MoIrSi (space group Pnma) was studied in DFT (r2SCAN), where its bulk modulus B0 equals 275 GPa. O vacancy in geikielite (MgTiO3) (space group R-3) was studied in the study of a defect (r²SCAN, against HSE06's band edges), where its mid-gap defect formation enthalpy ΔHf(V_O) under extreme oxygen-poor growth conditions equals -0.65 eV. Within DFT (r2SCAN), Fe7Be6Al (space group P4/mmm, No. 123) (treated as non-magnetic) is found to have a calculated band gap Eg of 0.00 eV. BaOs4Al4 (space group P4/nmm) was studied in DFT (r2SCAN), where its magnetic moment per atom equals 0.00 μ_B/atom. Within DFT (r2SCAN), the (221) surface of IrPt4Cu9Ga2 (space group P4/mmm) is found to have a r2SCAN-calculated energy of nondissociative adsorption of CH4 of -0.08 eV. Within DFT (r2SCAN), Nb2Co3Ge (space group P63/mmc) is found to have a theoretical density of 8.82 g cm⁻³, an E_coh of 5.40 eV per atom and a N(EF) of 0.628 per eV per atom. KBiO3 (space group R-3c, No. 167) was studied in hybrid DFT (HSE06), where its calculated min. direct gap equals 2.85 eV and its theoretical density equals 5.76 g cm⁻³. Within r²SCAN+rVV10, NiCoCrNbO6 (space group Pna21) is found to have a theoretical density of 5.61 g cm⁻³, a ΔE vs. competing phases of 53 meV/atom and an E_coh of 5.87 eV per atom. TaSiAs (space group P4/nmm, No. 129) was studied in DFT (r2SCAN), where its magnetic moment per atom equals 0.00 μ_B/atom. Within hybrid DFT (HSE06), CuFe2O4 (space group P4122) is found to have a calculated band gap Eg of 2.94 eV. Within DFT (r2SCAN), Bi3Ti3O11 (space group Pn-3) is found to have an atomic volume of 11.8 A^3/atom. Within r²SCAN+rVV10, the Y8MgCd3Se16 (110) surface (space group P-4m2, No. 115) is found to have an E_surf of 0.64 J/m^2.